Calculated properties

## mercury zinc sulfide HgZnS2 (P63mc, hexagonal), on the lattice of HgZnSe2
PBEsol results
remark: doubtful: the gap is so narrow that the bands may be crossed or inverted
calculated VBM–CBM gap: 0.1 eV

## Fe7Co intermetallic (R-3m, rhombohedral)
BEEF-vdW results
atomic volume: 12 Å³/atom

## C6H4Br2O2S (Pc), +2% biaxial strain in the (001) plane, other dimensions held
r²SCAN+D3(BJ)-ATM results
CBM effective mass: 1.00 mₑ

## WZr2S2Se4 (P3m1, trigonal)
MS-PBEl results
calculated VBM–CBM gap: 0.0 eV

## vanadium manganese selenide VMn3Se6 (R-3, rhombohedral)
PBEsol results
density of states within about 0.2 eV of the Fermi energy: 0.684 states/eV per atom
spin polarization ratio near the Fermi energy: -5.16 %
largest local magnetic moment (spin contribution): 2.747 μ_B

## Nb5Ni2 intermetallic (I4/mmm, tetragonal), at 8 GPa
r2SCAN results
calculated VBM–CBM gap: 0.0 eV

## ZrHg2Sb (I-4m2)
HSE06 results
density of states within about 0.2 eV of the Fermi energy: 0.389 states/eV per atom
mean Fermi velocity ⟨v_F⟩: 5.699 10⁵ m/s

## alpha-PbO2-type TiO2
HSE06 results
calculated smallest direct gap: 4.198 eV
experimental value: TiO2 (anatase, I41/amd): smallest direct gap 3.5 eV

## yttrium aluminum gallium nitride YAl2GaN4 (Cmmm, orthorhombic), on the lattice of ScAl2GaN4
DD-r²SCANH results
calculated VBM–CBM gap: 3.6 eV

## RbYIn2I6 (R3)
evGW0@r²SCAN results
calculated smallest direct gap: 4.609 eV

## Al6InAs3Sb4 (R3m, rhombohedral)
MACE-MPA-0 (machine-learned potential) results
formation energy per atom: -0.2 eV/atom

## AuLi2 intermetallic (I41/amd, tetragonal)
LDA results
calculated VBM–CBM gap: 0.0 eV

## AgGaTe2 (F-43m)
PET-OMAD-S (machine-learned potential) results
configurational energy (P-4m2 ordering taken as zero): 65.69 meV atom⁻¹

## C10H8I2N2Pt (C2/c, monoclinic), at 1 GPa
r²SCAN+D3(BJ)-ATM results
calculated smallest direct gap: 1.765 eV

## SrSc2HfO6 (R-3)
r2SCAN results
elastic tensor component C33: 240.6 GPa
elastic tensor component C44: 61.14 GPa
Poisson's ratio from the Hill-averaged bulk and shear moduli: 0.284
aggregate compressional wave velocity V_P: 6.689 km s⁻¹
transverse wave speed c_T in a polycrystalline solid: 3.674 km s⁻¹
elastic Debye temperature θ_D: 505.4 K

## cesium sodium vanadium iodide Cs2NaVI6 (P-3m1, trigonal)
PBEsol results
formation energy per atom: -1.2 eV/atom